Calculated properties

With r²SCAN+rVV10 shifted to the HSE06 gap, we obtain for CuIn3Se5 in P1 a refractive index at 34° from [001] at a wavelength of 589 nm of 3.00, a n (λ = 589 nm, E at 10° to a) of 3.07 and a principal refractive index at 589 nm approximately along b* of 3.14.

Calculations on SrScSb in P4/nmm with r²SCAN+rVV10 yield a ρλ along the worst axis of 74.7 ×10⁻¹⁶ Ω m² and a current spin polarization of 38 %.